First-principles data

With PBEsol, we obtain for Ru₂Rh₃Al₅ (P4/mmm) an electrical resistivity at 300 K of 6 micro-ohm cm.

Calculations on TiV₃ (P4/nmm) with PBEsol (remark: doubtful) yield an electrical resistivity at 300 K of 66 micro-ohm cm.